| Formula | Space group | System | lab value | Method | Remark | Result |
|---|---|---|---|---|---|---|
| LuSnPBr | #160 | +1.5% uniaxial strain along [0001] | - | LDA | - | density of states within about 0.2 eV of the Fermi energy 0.621 states/eV per atom; mean Fermi velocity ⟨v_F⟩ 2.336 10⁵ m/s |
| InSe | #216 | - | InSe (phase not stated): band gap = 1.25 eV | PBE+D3(BJ) | - | calculated VBM–CBM gap 0.00 eV |
| Nb2NiCo3 | #194 | - | - | PET-OMat-S (machine-learned potential) | without LO-TO splitting | highest optical phonon frequency at Γ 355 1/cm |
| Li4YSbO6 | #5 | - | - | PBEsol | - | E_f -2.32 eV atom⁻¹ |
| AuScSbCl | #160 | at 1.5 GPa | - | LAK | - | calculated VBM–CBM gap 0.40 eV |
| La2ScLuO6 | #6 | - | - | PBE | - | effective mass of electrons 3.62 m0 |
| NaInTe2 | #140 | at 1 GPa | - | HSE06@PBE | - | calculated VBM–CBM gap 1.26 eV |
| rock-salt HfN | - | - | a = 4.518 Å (fcc), density = 13.8 g/cm³ (cubic, 298 K) | PBEsol | - | unit-cell parameter a 4.502 Å; theoretical density 14.02 g/cc; average nearest-neighbor distance ⟨d_NN⟩ 2.251 Å |